DFT results

PBEsol run on zirconium titanate (P-4m2), at 10 gigapascals (remark: doubtful) finished: hole effective mass mh* harmonically averaged over directions = 1.359 m₀
PBE run on Sn2Ge2SeTe3 (Cm) (remark: doubtful) finished: hole effective mass mh* harmonically averaged over directions = 0.210 m₀
PBEsol run on SnSiO4 (P6_3mc) (remark: doubtful) finished: hole effective mass mh* harmonically averaged over directions = 2.758 m₀
r²SCAN run on Mn2SrBaO6 (P-6m2), +2.4% strain along the [1-100] axis, no transverse cell relaxation (remark: not the ground state; doubtful) finished: hole effective mass mh* harmonically averaged over directions = 3.193 m₀